DFT results

Crystal; System; Theory; Remark; Result
ligand dissociation Co(CH3N(CH3)CH2CHN(CH3)CH3)Cl2* → CoCl2* + CH3N(CH3)CH2CHN(CH3)CH3* on the (0001) facet of Co; -; rev-vdW-DF2; -; change in forward activation energy on including zero-point energy -0.02 eV
Ge dangling-bond defect (three Si nearest neighbors) near the interface of SiO2 with (001)-oriented relaxed Si0.75Ge0.25; 0.5 Å into the Si0.75Ge0.25 from interface 2, total charge +1, reaction: Ge-H → bare Ge + H in a nearby bond; DFT (r2SCAN); "one path at one site in one model; the products have a lower arrangement; only H's modes are counted; the same calculation in HSE06 missed its lab check"; "forward-barrier shift from zero-point motion with hydrogen -0.055 eV; ZPE correction to E_a,fwd with D in place of H -0.039 eV; ZPVE correction to the reverse reaction barrier with H -0.070 eV; ΔZPE‡_rev (D) -0.050 eV; ZPE correction to ΔE_rxn with ordinary hydrogen (protium) 0.016 eV; zero-point vibrational energy (ZPVE) correction to the energy of reaction, deuterium case 0.011 eV"
near-interface V_O at the 4H-SiC(0001)/Al2O3 interface; 3.4 Å into the amorphous Al2O3 from interface 1, the Si face, (0001), of 4H-SiC against Al2O3, total charge +1, reaction: H in the O vacancy → the vacancy + H on a nearby anion; DFT (r2SCAN); "one path at one site in one model; may include a change elsewhere in the stack; more than one step, with one saddle converged; the products have a lower arrangement; only H's modes are counted; not checked against measurements"; "forward-barrier shift from zero-point motion with hydrogen -0.083 eV; ZPE correction to E_a,fwd with D in place of H -0.058 eV; ZPVE correction to the reverse reaction barrier with H -0.186 eV; ΔZPE‡_rev (D) -0.131 eV; ZPE correction to ΔE_rxn with ordinary hydrogen (protium) 0.103 eV; zero-point vibrational energy (ZPVE) correction to the energy of reaction, deuterium case 0.073 eV"
a Si dangling bond (backed by two Si and one Ge) near the interface of HfO2/SiO2 on Si0.75Ge0.25(001) strained to Si; 0.4 Å into the Si0.75Ge0.25 from interface 1, the upper (001) face of Si0.75Ge0.25 against SiO2, total charge -1, reaction: Si-H → H in one of that atom's back bonds; DFT (r2SCAN); "one path at one site in one model; the bonds that change differ from those named; only H's modes are counted; the same calculation in HSE06 missed its lab check"; "forward-barrier shift from zero-point motion with hydrogen -0.046 eV; ZPE correction to E_a,fwd with D in place of H -0.033 eV; ZPVE correction to the reverse reaction barrier with H -0.033 eV; ΔZPE‡_rev (D) -0.023 eV; ZPE correction to ΔE_rxn with ordinary hydrogen (protium) -0.013 eV; zero-point vibrational energy (ZPVE) correction to the energy of reaction, deuterium case -0.009 eV"